Simulation summary

Sb8O11 [Cm, No. 8] was studied in G0W0 with spin-orbit coupling, where its theoretical bandgap equals 3.2 eV.
MgHf(BO3)2 [R-3] was studied in r2SCAN, where its theoretical bandgap equals 5.5 eV.
Li5W3O12H [P-1, No. 2] was studied in HSE06, where its theoretical bandgap equals 6.1 eV.
Within HSE06, ZnIn2SnN4 [Pmn21] is found to have a theoretical bandgap of 1.0 eV.
V6CdPbTl4O24 [C2/m, No. 12] was studied in r2SCAN+U, where its theoretical bandgap equals 2.2 eV.
CrAgCs2Te4 [Fddd, No. 70] was studied in HSE06, where its theoretical bandgap equals 0.0 eV.
InAcLi2Se4 [Ama2, No. 40] was studied in DD-RSH-CAM with spin-orbit coupling, where its theoretical bandgap equals 3.3 eV.
Within G0W0 with spin-orbit coupling, PdBaS2 [Cmcm, No. 63] is found to have a theoretical bandgap of 1.1 eV.
Within HSE06, Ca3V12O29(BO3) [P1] is found to have a theoretical bandgap of 1.9 eV.
Within HSE06, Al2H6B3C3P5O20 [P21, No. 4] is found to have a theoretical bandgap of 6.5 eV.
Within HSE06, Tl3TeO3F3 [R3m, No. 160] is found to have a theoretical bandgap of 4.0 eV.
YMoB4 [Pbam] was studied in HSE06, where its theoretical bandgap equals 0.5 eV. In experiments on it, the band gap is 0.28 eV (resistivity vs temperature).
Within DD-RSH-CAM, NdCsTe2 [R-3m, No. 166] (remark: 4f levels left out) is found to have a theoretical bandgap of 2.3 eV.
Lu4Zr3O12 [P-1] was studied in HSE06, where its theoretical bandgap equals 5.8 eV.
Within HSE06, Lu3TbBr6 [P2/m, No. 10] (remark: 4f levels left out) is found to have a theoretical bandgap of 1.1 eV.
Li2PbTeO6 [P312] was studied in HSE06, where its theoretical bandgap equals 2.0 eV.